Computed values

Crystal	Case	Functional	Remark	C_Q(¹¹⁵In) [MHz]
low-density a-InGaZnO4 (ρ = 5.53 g/cm³)	In atom (bonded to 4 O; 3.29 Å from the defect) at an O vacancy holding one H (charge -1; as H on metal; the missing O was bonded to 1 In, 1 Ga and 2 Zn; nearest metals Ga at 1.9 Å, Zn at 2.0 Å, In at 2.2 Å, Zn at 2.7 Å and Ga at 3.5 Å)	HSE06 on r2SCAN geometries	such values missed their lab check, which had only other elements; a learned potential made the glass; it may ionize in a larger cell; metals trap two of the electrons, and in HSE06 such forms are almost never as stable as charge +1	-211